Calculated properties

Pd3Tl(111) surface (space group Pm-3m)
functional: DFT (r2SCAN)
surface energy: 1.02 J/m²

TiF4(101) surface (space group P1)
functional: r²SCAN+U+rVV10
surface energy: 0.30 J/m²

Heusler Cu2HfAl(110) surface
functional: DFT (r2SCAN)
surface energy: 1.94 J/m²

V4Mo3Tc(12-38) surface (space group R-3m)
functional: DFT (r2SCAN)
surface energy: 3.22 J/m²

Ni7In2GaN2 (space group Amm2), (011) surface, no spin
functional: DFT (r2SCAN)
surface energy: 1.25 J/m²

BeGaAsTe(01-15) surface (space group R3m)
functional: r²SCAN+rVV10
remark: may be polar
surface energy: 0.94 J/m²

Mg11GaSe8S4(10-1) surface (space group P1)
functional: DFT (r2SCAN)
remark: may be polar
surface energy: 0.65 J/m²

V7Te10 (space group C2/m), (401) surface
functional: r²SCAN+rVV10
surface energy: 0.83 J/m²

Ni3GaGeSi4 (space group P3m1), (10-12) surface, no spin
functional: DFT (r2SCAN)
surface energy: 1.21 J/m²

Sr2Ag5Zn5 (space group Pmmm), (120) surface
functional: DFT (r2SCAN)
surface energy: 0.84 J/m²

Sc2TeO6(30-32) surface (space group P321)
functional: DFT (r2SCAN)
surface energy: 1.42 J/m²

ThOs2P2 (space group C2/c), (100) surface
functional: DFT (r2SCAN)
surface energy: 1.53 J/m²